Simulation summary

Task: estimate the GGA-PBEsol result for La6FeCoSn2 (space group No. 107).
Answer: lattice constant a 7.336 Å, lattice constant c 10.37 Å, density 7.053 g/cm³, mean distance to the nearest neighbour 2.787 Å, shortest distance from Co to its first shell of neighbours 2.605 Å and longest distance from Co to its first shell of neighbours 2.619 Å

Q: What does rVV10 give for MnGeSe4 (space group C2/m) (spins alternating (110) planes)?
A: The volume is 22.2 Å³ per atom.